1. tetragonal Sr2HfZrO6 [I4/m]: PBE (remark: doubtful: it includes the strain energy of another functional's geometry) enthalpy of mixing ΔH_mix from the I4/mcm end members SrHfO3 and SrZrO3 0.214 meV atom⁻¹